DFT results

Calculations on a tetragonal ordered Ga₀.₅Al₀.₅Bi(110) slab in I4̄2d (6.7 Å thick layer) with HSE06 yield an E_vac − E_CBM of 4.2 eV. Calculations on a tetragonal InAu₄Ca₅(101) slab in P4/mmm (10.5 Å thick layer) with LDA (remark: doubtful: it includes the strain energy of another functional's geometry) yield an E_surf of 1.1 J/m². Calculations on an orthorhombic SnPdZr(010) slab in Pnma (4.5 Å thick layer) with r2SCAN yield a WF of 4.4 eV. Calculations on a neutral Cu monovacancy (V(Cu)) (site 2 of 2) in monoclinic Al₂CuY in C2/m (36 atoms per supercell) with r2SCAN yield a density of states within about 0.4 eV of the Fermi energy of 0.512 states/eV per atom. With r2SCAN, we obtain for Ag on the Mo site (Ag(Mo)) in cubic Al₂Mo₃C in P4₁32 (1 of 12 replaced) a substitution energy E_sub of 1.9 eV. With MACE-MPA-0+D3(BJ) (machine-learned potential), we obtain for monoclinic Al₄Ga₆As₅P₃Sb₂ in C2 a speed of sound (longitudinal, polycrystalline) of 5.281 km/s, a polycrystalline transverse sound velocity of 2.804 km/s and a Debye temperature from elastic constants of 327.8 K. With HSE12s, we obtain for an ultrathin sheet of rhombohedral SiSbTe₃ in R3̄ (4 layers thick) a valence band maximum below the vacuum level of 5.0 eV. Calculations on the (100) surface of HfCrN in P4/nmm (9.3 Å film) with PBEsol (remark: doubtful) yield a density of states within about 0.2 eV of the Fermi energy of 0.512 states/eV per atom, a spin polarisation in the vicinity of the Fermi level of 9.52 % and a max. atomic spin moment ms of 1.485 Bohr magnetons. With r2SCAN, we obtain for the (11-20) surface of NiAs-type BaO in P63/mmc (3.7 Å film) an E_vac − E_CBM of 0.6 eV. In experiments on BaO (Fm-3m), the electron affinity is 1 eV. With r2SCAN, we obtain for Ga on the Sb site (Ga(Sb)) (site 3 of 3) in orthorhombic AgIr₃La₂Sb₄ in C222 (1 of 12 replaced) a density of states within about 0.4 eV of the Fermi energy of 0.463 states/eV per atom. Calculations on neutral Te on the Cu site (Te(Cu)) (site 2 of 3) in tetragonal WNbCu₆Te₈ in P4̄m2 (32 atoms per supercell) with BEEF-vdW yield a density of states within about 0.4 eV of the Fermi energy of 0.389 states/eV per atom. With r2SCAN, we obtain for Cd on the Cr site (Cd(Cr)) (site 1 of 4) in monoclinic Cr₃KS₅ in C2/m (1 of 12 replaced) (remark: not the ground state) a unit cell dimension a of 19.79 Å, a cell parameter along the b axis of 3.530 Å, a unit-cell edge length c of 12.42 Å, a mean dopant–neighbour distance over the 6 closest atoms of 2.637 Å and a per-atom volume change ΔV/V0 of 2.630 %.